Calculated properties

- Ir2Rh (I41/amd), (001) surface, 5.7 Å film: optB88-vdW (remark: doubtful: it includes the strain energy of another functional's geometry) surface energy per unit area 2.93 J m-2
- Mg3Y2Co2 (Cmmm), (100) surface, 5.6 Å film: DFT (r2SCAN) (remark: doubtful: it includes the strain energy of another functional's geometry) surface energy per unit area 1.23 J m-2
- B2 ScZn (1 1 0), 7.0-Å-thick slab: hybrid DFT (HSE06) (remark: doubtful: it includes the strain energy of another functional's geometry) surface energy per unit area 1.46 J m-2
- BaMg2Bi2 (1 0 1) (I4/mmm), 13.2-Å-thick slab: AM05 (remark: doubtful: it includes the strain energy of another functional's geometry) surface energy per unit area 0.53 J m-2
- YPd2ZnGa2 (P-3m1), (10-10) surface, 11.0 Å film: r²SCAN+SOC (remark: doubtful: it includes the strain energy of another functional's geometry) surface energy per unit area 1.58 J m-2
- NiCu8 (0 0 1) (I4/mmm), 5.3-Å-thick slab: MEAM (force field) surface energy per unit area 1.41 J m-2
- PtAuAg2 (0 1 0) (C2/m), 4.2-Å-thick slab: DFT (LDA) (remark: doubtful: it includes the strain energy of another functional's geometry) surface energy per unit area 1.89 J m-2
- InAl4N5 (1 0 0) (I-4), 10.6-Å-thick slab: hybrid DFT (HSE06) surface energy per unit area 3.55 J m-2
- AuCu3Al2 (I41/amd), (001) surface, 23.0 Å film: DFT (r2SCAN) surface energy per unit area 1.79 J m-2
- Zn2GaNO2 (1 0 0) (Cmc21), 4.8-Å-thick slab: DFT-PBEsol surface energy per unit area 0.93 J m-2
- Al4P3As (11-20) (P3m1), 9.7-Å-thick slab: DFT (LDA) (remark: doubtful: it includes the strain energy of another functional's geometry) surface energy per unit area 0.93 J m-2
- YCo2Ge2 (1 0 0) (I4/mmm), 5.8-Å-thick slab: r²SCAN+rVV10 surface energy per unit area 2.24 J m-2